compound, symmetry, case, method, remark, result
Na2AgPbCl6, R3, -, r²SCAN+rVV10, -, electronic density of states near the Fermi level (within about 0.4 eV) 0.267 states/eV per atom
Cu3Au-type MnPt3, -, "substitutional magnesium on the manganese site, 1 in every 8 substituted", PBEsol, -, electronic density of states near the Fermi level (within about 0.4 eV) 0.823 states/eV per atom; spin polarisation in the vicinity of the Fermi level 32.28 %; M_tot per cell 28.6 μ_B; highest spin magnetic moment among all atomic sites 3.743 μ_B
La5Zn2Te, I4/mcm, -, PBEsol, -, electronic density of states near the Fermi level (within about 0.4 eV) 1.242 states/eV per atom
HfTa2NbC4, R3m, -, r²SCAN-L, -, electronic density of states near the Fermi level (within about 0.4 eV) 0.306 states/eV per atom
TiIrCo2, P4/mmm, "Hf substituting for Ti, 1 in 8", LDA, -, electronic density of states near the Fermi level (within about 0.4 eV) 1.244 states/eV per atom
La2RuNi3Si4, P-4m2, -, HSE12s, -, electronic density of states near the Fermi level (within about 0.4 eV) 0.338 states/eV per atom
Mn3Co4Pt, P4mm, "neutral missing platinum atom, periodic cell with 32 atoms", PBEsol, doubtful, electronic density of states near the Fermi level (within about 0.4 eV) 1.371 states/eV per atom; spin polarisation in the vicinity of the Fermi level -13.83 %; M_tot per cell 11.13 μ_B; highest spin magnetic moment among all atomic sites 2.030 μ_B
L12-ordered Fe3Pt, -, "substitutional arsenic on the iron site, 1 in every 24 substituted", PBEsol, -, electronic density of states near the Fermi level (within about 0.4 eV) 1.165 states/eV per atom; spin polarisation in the vicinity of the Fermi level -26.41 %; M_tot per cell 60.71 μ_B; highest spin magnetic moment among all atomic sites 2.589 μ_B
AgAu3Cu2Ga4, Amm2, -, BEEF-vdW, -, electronic density of states near the Fermi level (within about 0.4 eV) 0.298 states/eV per atom
TiAl3, I4/mmm, "substitutional zirconium on the titanium site (site 1 of 2), 25% Zr substitution", optB88-vdW, -, electronic density of states near the Fermi level (within about 0.4 eV) 0.378 states/eV per atom
TaW3S7Se, Pm, "neutral Se-on-W antisite (next to 5 S and 1 Se), 24-atom cell", HSE06+D3(BJ), -, electronic density of states near the Fermi level (within about 0.4 eV) 0.259 states/eV per atom
Sc4HfN5, Immm, "substitutional boron on the nitrogen site (site 3 of 3), 20% B substitution", HSE06, -, electronic density of states near the Fermi level (within about 0.4 eV) 0.200 states/eV per atom